## Ca2Cl6Mn (space group R-3, no. 148)
DFT (LDA) results
maximum local spin moment: 4.252 μB

## CrIO6Tl (space group C2, no. 5), spin spiral with a rotation angle of 120°
hybrid DFT (HSE06) results
maximum local spin moment: 2.023 μB

## CrF6Tl (space group R-3, no. 148), +0.75% isotropic strain within the (0001) plane
DFT (LDA) results
maximum local spin moment: 2.342 μB
MAE (positive for easy axis): -0.005 meV per atom
K_u: -0.069 MJ/m³
orbital moment m_orb of the most strongly magnetic element: -0.045 μB
energy relative to the unstrained structure: 0.205 meV per atom
direction-averaged in-plane stress σ_ip (positive for tension): 0.334 GPa

## CrNa2ScSe4 (space group P2/m, no. 10), all spins aligned parallel
AM05 results
maximum local spin moment: 2.998 μB

## CoNiO4Zn (space group Imma, no. 74), with the lattice vectors of CoPdZnO4
hybrid DFT (HSE06) results
maximum local spin moment: 0.963 μB

## Ba3NiO4 (space group R-3c, no. 167), -0.5% isotropic strain within the (0001) plane
vdW-DF results
maximum local spin moment: 1.253 μB

## LiMnOP (space group Pmma, no. 51)
hybrid DFT (HSE06) results
maximum local spin moment: 3.212 μB

## CoMn2O6Ti (space group R3, no. 146)
DFT (LDA) results
maximum local spin moment: 3.364 μB

## KMn3O6 (space group C2/m, no. 12)
DFT-PBEsol results
maximum local spin moment: 2.515 μB

## SrFeBi2O6 (space group R3), +1% uniaxial strain along [0001]
B1WC results
maximum local spin moment: 4.080 μB

## HfTe6TiV (space group P3m1, no. 156)
HSE06+D3(BJ) results
maximum local spin moment: 1.853 μB

## H6KMnNa (space group F-43m, no. 216)
DFT-PBEsol results
maximum local spin moment: 3.039 μB
MAE (positive for easy axis): 0.000 meV per atom
K_u: 0.000 MJ/m³
orbital moment m_orb of the most strongly magnetic element: 0.002 μB

## FeLa2LiO6 (space group R-3, no. 148), -1% isotropic strain within the (11-20) plane
DFT-PBEsol results
remark: not the ground state
maximum local spin moment: 2.219 μB
energy relative to the unstrained structure: 1.642 meV per atom
direction-averaged in-plane stress σ_ip (positive for tension): -2.502 GPa

## C4H12Br4FeP (space group F-43m)
DFT (LDA) results
maximum local spin moment: 3.564 μB

## Co8Nb3Pt (space group P3m1, no. 156), pressure: 12 GPa
BEEF-vdW results
maximum local spin moment: 0.674 μB

## Al3CoRh2 (space group P4/mmm, no. 123)
LDA (VWN) results
remark: doubtful: the smearing may have much effect on the result
maximum local spin moment: 0.000 μB